First-principles data

TlPb2Cl2F5 (C2/m), (100) surface | r2SCAN+rVV10 (remark: perhaps lowered by a distortion) | surface energy: 0.22 J/m2
ordered K0.5Na0.5BiO3 (R3) | r²SCAN | density: 6.85 g/cm³ | cohesive energy: 3.56 eV/atom
Cs3MgICl4 (I4/mcm) | r2SCAN+rVV10 | density: 3.42 g/cm³ | energy above competing phases: 44 meV/atom | cohesive energy: 3.39 eV/atom
HfO2: the (−111) surface of monoclinic HfO2 with 5 F and 1 H added, and 2 O removed, structure aed510 | r²SCAN | energy from the start: -0.20 eV
MgAuAs (F-43m), (110) slab | r²SCAN | surface energy: 0.71 J/m2
AgTi2NbS6 (R-3) | r2SCAN+rVV10 | magnetic moment: 0.00 μB/atom
ordered Na0.5Li0.5ScO2 (R-3m) | DD-r2SCANH | excess of the least direct gap over the band gap by DD-r2SCANH: 0.76 eV
575 °C-grown Ge with 10^18.1/cm³ B doping | r2SCAN | log10 of the holes per cm³: 18.33 | acceptor level: 0.00697 eV | log10 of the solubility per cm³: 17.35 | supersaturation: 0.128 eV
La3Ru2Cu2Zn4 (Immm) | r²SCAN | formation energy: -0.26 eV/atom
NaIr2P2 (I4/mmm), (001) slab | r²SCAN | surface energy: 0.28 J/m2
Zr2CoAu2 (I4/mmm) | DFT-LDA | largest atomic moment: 1.07 μB | magnetisation: 0.00 T | size of the spin polarisation at Fermi level: 0.0 % | lead of parallel spins over the best other order: -36 meV per magnetic atom
CaIn2S4 (P-3m1) | r2SCAN+rVV10 | magnetic moment: 0.00 μB/atom